## ZnFeTa₄(101) surface [No. 124], 3.9 Å thin film
hybrid DFT (HSE06) results
density of states N(E) averaged over approximately EF ± 0.2 eV: 0.726 states/eV per atom

## PdRh₄Ta₅(101) surface [No. 123], 11.2 Å thin film
DFT-PBEsol results
density of states N(E) averaged over approximately EF ± 0.2 eV: 0.833 states/eV per atom

## PtCs₄O₄(010) surface [No. 12], 13.2 Å thin film
SG4 results
density of states N(E) averaged over approximately EF ± 0.2 eV: 1.304 states/eV per atom

## Ga₂AgPt₃(110) surface [No. 123], 8.1 Å thin film
DFT-PBEsol results
density of states N(E) averaged over approximately EF ± 0.2 eV: 0.369 states/eV per atom

## Ni₈Te(001) surface [No. 139], 5.4 Å thin film
DFT-PBEsol results
density of states N(E) averaged over approximately EF ± 0.2 eV: 1.567 states/eV per atom
spin polarization near EF: -58.52 %
highest spin moment of any atom: 0.544 Bohr magnetons

## Cu₂Mg₅Ca [No. 71]
DFT (r2SCAN) results
density of states N(E) averaged over approximately EF ± 0.2 eV: 0.447 states/eV per atom

## Pd2In [C2/m], (110) surface, 7.4 Å film
BEEF-vdW results
density of states N(E) averaged over approximately EF ± 0.2 eV: 0.489 states/eV per atom

## Sr2CaMg3 [P4/mmm], (110) surface, 5.7 Å film
DFT-PBEsol results
density of states N(E) averaged over approximately EF ± 0.2 eV: 0.978 states/eV per atom

## Hf3ZrC2N2 [C2/m], (010) surface, 6.5 Å film
r2SCAN+SOC results
density of states N(E) averaged over approximately EF ± 0.2 eV: 0.545 states/eV per atom

## CuAg₅ [No. 164]
DFT (LDA) results
density of states N(E) averaged over approximately EF ± 0.2 eV: 0.272 states/eV per atom

## HfZr2 [P6/mmm], (10-10) surface, 4.3 Å film
DFT (r2SCAN) results
density of states N(E) averaged over approximately EF ± 0.2 eV: 1.566 states/eV per atom

## TaRb₂F₂Br₄(110) surface [No. 12], 17.8 Å thin film
vdW-DF2 results
density of states N(E) averaged over approximately EF ± 0.2 eV: 0.515 states/eV per atom

## LaRhAl2 [Cmcm], (001) surface, 10.9 Å film
DFT (r2SCAN) results
density of states N(E) averaged over approximately EF ± 0.2 eV: 0.612 states/eV per atom

## NiBaGe(100) surface [No. 62], 5.9 Å thin film
optB88-vdW results
density of states N(E) averaged over approximately EF ± 0.2 eV: 0.769 states/eV per atom

## Al₃Pd(100) surface [No. 62], 13.4 Å thin film
BEEF-vdW results
remark: doubtful
density of states N(E) averaged over approximately EF ± 0.2 eV: 0.349 states/eV per atom

## Ga₂Ir₂ScMg, (112̄0)-oriented film, ≈9 Å thick, Ga → Ge substitution at the outermost Ga sites
hybrid DFT (HSE06) results
remark: doubtful
density of states N(E) averaged over approximately EF ± 0.2 eV: 0.311 states/eV per atom

## Ta2NbRu2Cu, (110) film, about 8 Å thick, with Ir for the outermost Ru
vdW-DF3-opt2 results
density of states N(E) averaged over approximately EF ± 0.2 eV: 0.763 states/eV per atom

## UB₁₂(001) surface [No. 225], 7.4 Å thin film
DFT-PBEsol results
density of states N(E) averaged over approximately EF ± 0.2 eV: 0.579 states/eV per atom

## Ir2B3 [P63/mmc]
vdW-DF2 results
density of states N(E) averaged over approximately EF ± 0.2 eV: 0.224 states/eV per atom

## Cu₂RuY₈(100) surface [No. 12], 8.1 Å thin film
hybrid DFT (HSE06) results
density of states N(E) averaged over approximately EF ± 0.2 eV: 0.715 states/eV per atom

## Zn₄Mg₅ [No. 139]
DFT (r2SCAN) results
density of states N(E) averaged over approximately EF ± 0.2 eV: 0.335 states/eV per atom

## Pt₃CaSi(100) surface [No. 107], 4.0 Å thin film
DFT-PBEsol results
remark: doubtful
density of states N(E) averaged over approximately EF ± 0.2 eV: 0.200 states/eV per atom

## AlTa₃(010) surface [No. 63], 14.2 Å thin film
DFT-PBEsol results
density of states N(E) averaged over approximately EF ± 0.2 eV: 0.797 states/eV per atom

## Sn₃Cu₂, (0001)-oriented film, ≈13 Å thick, Sn → Al substitution at the outermost Sn sites
DFT-PBEsol results
remark: doubtful
density of states N(E) averaged over approximately EF ± 0.2 eV: 0.520 states/eV per atom

## MoW₄Si₁₀(001) surface [No. 12], 14.8 Å thin film
r2SCAN+rVV10 results
density of states N(E) averaged over approximately EF ± 0.2 eV: 0.339 states/eV per atom

## Ni₂Co₂Ru(100) surface [No. 12], 10.8 Å thin film
hybrid DFT (HSE06) results
remark: doubtful: the cells may be in different spin or electronic states, so their differences needn't come from the stated change
density of states N(E) averaged over approximately EF ± 0.2 eV: 0.327 states/eV per atom
spin polarization near EF: -23.73 %
highest spin moment of any atom: 2.263 Bohr magnetons

## MoNbTaP₃(010) surface [No. 8], 9.8 Å thin film
HSE03+SOC results
density of states N(E) averaged over approximately EF ± 0.2 eV: 0.472 states/eV per atom

## Ba2TiMnSe6 [P-3m1], (10-10) surface, 12.0 Å film
DFT-PBEsol results
remark: not the ground state
density of states N(E) averaged over approximately EF ± 0.2 eV: 0.303 states/eV per atom
spin polarization near EF: -5.15 %
highest spin moment of any atom: 2.681 Bohr magnetons

## filled Re3B-type V₃PN(110) surface, 8.8 Å thin film
DFT-PBEsol results
density of states N(E) averaged over approximately EF ± 0.2 eV: 0.863 states/eV per atom

## TiNb2 [I4/mmm], (101) surface, 12.4 Å film
DFT (r2SCAN) results
density of states N(E) averaged over approximately EF ± 0.2 eV: 1.153 states/eV per atom

## Pt₃S₂Se₂Te₂(010) surface [No. 8], 7.7 Å thin film
DFT (LDA) results
density of states N(E) averaged over approximately EF ± 0.2 eV: 0.424 states/eV per atom

## SnCuPd₄(010) surface [No. 12], 8.6 Å thin film
DFT (LDA) results
density of states N(E) averaged over approximately EF ± 0.2 eV: 0.431 states/eV per atom